Calculated properties

Q: What does PBEsol on HSE06 geometries give for a substitutional fluorine impurity at the oxygen site adjacent to a substitutional fluorine impurity at the oxygen site (FO–FO) in alpha-quartz GeO₂ (charge +1, spin 1/2, about C1 symmetry, nucleus: O with 3 Ge at 1.82 to 2.08 Å, 2.08 Å from the atom with the most spin) (remark: this charge is never the stable one)?
A: The isotropic ¹⁷O hyperfine coupling a is -112 MHz, the axial ¹⁷O hyperfine coupling b (A∥ = a + 2b) is -12.2 MHz, the quadrupole coupling eQVzz/h of ¹⁷O is 7.34 MHz and the net spin on the atom (in its Voronoi cell) is 0.090 electrons.

Task: estimate the DFT-r2SCAN result for the recoil ejection of ZnF from the surface of reconstructed OH-terminated amorphous InGaZnO₄ surface with 5.2 HF/nm² added (collective outward-normal kick to ZnF including bridging ligands, 3 Zn-O, 1 Zn-F and 1 F-Zn surface bonds, Zn 3.80 Å below the highest atom, 1.16 nm² cell, 0 K) (remark: a learned potential made the glass).
Answer: mean length of its Zn-O bonds to the surface (before the kick) 2.00 Å, length of its Zn-F bond to the surface (before the kick) 2.12 Å, length of its F-Zn bond to the surface (before the kick) 2.01 Å, Zn-F bond length within the group (before the kick) 2.05 Å, total Bader charge of the group (before the kick) 0.57 e and Bader charge of the kicked Zn (before the kick) 1.35 e

Q: What does RPBE//rev-vdW-DF2 give for the reaction RuHF4* + H* → RuF4* + H2* on Al/Ru-terminated RuAl(110) (remark: this method puts whole depositions too far uphill)?
A: The reaction energy (each species adsorbed separately) is -0.07 eV.

Q: What does binary-encounter-Bethe (BEB) theory on G0W0 levels//ωB97X-D3(BJ) give for gaseous N2 (name: nitrogen) (remark: not checked against measurements)?
A: The total electron-impact ionization cross section at 20 eV is 0.339 Å², the total electron-impact ionization cross section at 30 eV is 1.29 Å², the total electron-impact ionization cross section at 50 eV is 2.26 Å², the total electron-impact ionization cross section at 70 eV is 2.61 Å², the total electron-impact ionization cross section at 100 eV is 2.72 Å² and the total electron-impact ionization cross section at 200 eV is 2.37 Å².